Compound  Space group  System  Method  Distance of the S vacancy's deepest level from a band edge, by HSE06 [eV]  Defect's donor level by HSE06, below the conduction-band bottom [eV]
ordered InSe0.25S0.75  Pmn2_1  S vacancy  the study of a defect in HSE06 (with r2SCAN+rVV10's lattice and size correction)  0.59  0.95